Simulation summary

the aqueous cleavage of the Si-N bond of Si(NH2)(OH)2-NHSiH3 (a cluster model of silicon nitride) by OH⁻ with N(CH3)4⁺, 3 further explicit waters, etchant at 1 mol/L, its parts already together, associative path
functional: ωB97M-V/C-PCM//B3LYP-D4
remark: this method missed its lab check; probably overstates the barrier, as another protonated group would leave first; ωB97M-V's Si-N barriers are far below those from measured etch rates
Δ‡G at 25 °C (greatest increase from the reactants or any preceding local minimum): 67.1 kJ mol⁻¹
log10 of the Eyring rate constant per bond (s⁻¹) at 25 °C and 1 M preassociated etchant: 1.0

aqueous cleavage of the Si-O bond of Si(CH3)2-O in the ring Si(CH3)2O(SiH2O)3 (a cluster model of a low-k organosilicate) by acid hydrolysis with H3O⁺, 3 added explicit waters, c(etchant) = 1 mol/L, direct no-adduct path instead of the lowest path located
functional: LC-ωPBE-D3(BJ)/SMD//B3LYP-D4
remark: this method missed its lab check; probably too high, as the hydronium must stay beside the bond
Δ‡G at 25 °C (greatest increase from the reactants or any preceding local minimum): 104.8 kJ mol⁻¹